[r²SCAN+rVV10] TaCl5 on aminated m-HfO2(001) (3.8 bridging NH2 and 3.8 bridging OH per nm²), adsorbed as the whole molecule, 0.95 per square nanometre (remark: partly dissociated, with a bond stretched by over 18%; the surface is metastable, as it has a lower form): deformation energy of the surface = 2.40 eV, deformation energy of the adsorbate = 3.79 eV, interaction energy between the deformed adsorbate and the deformed surface = -8.16 eV, non-local dispersion part of the adsorption energy = -0.74 eV, ΔZPVE upon adsorption = 0.03 eV, highest harmonic wavenumber of the adsorbate = 414 cm-1
[r²SCAN+rVV10] SiMe3Cl adsorbed on AlN(10-10), with one NH2 on each top Al and one H on each top N, coverage 1.08 per nm², intact: deformation energy of the surface = 0.00 eV, deformation energy of the adsorbate = 0.00 eV, interaction energy between the deformed adsorbate and the deformed surface = -0.42 eV, non-local dispersion part of the adsorption energy = -0.28 eV